| formula | symmetry | functional | remark | magnetic moment per atom [Bohr magnetons per atom] |
|---|---|---|---|---|
| YNiZn | P-62m, No. 189 | r2SCAN | - | 0.00 |
| NbBe2B2 | P4/mbm | r2SCAN | - | 0.00 |
| CuI | P3m1, No. 156 | r2SCAN+D4 | - | 0.00 |
| V3SbS6 | Cm, No. 8 | r2SCAN | - | 0.00 |
| Ba3SrSn3Si | Imm2, No. 44 | r2SCAN | - | 0.00 |
| Th2Zr3Si4 | P2_1/c, No. 14 | r2SCAN | - | 0.00 |
| HoPd2Pb | P6_3/mmc, No. 194 | r2SCAN | 4f moments left out | 0.00 |
| Cs2SnH2Br4 | C2/m, No. 12 | r2SCAN | - | 0.00 |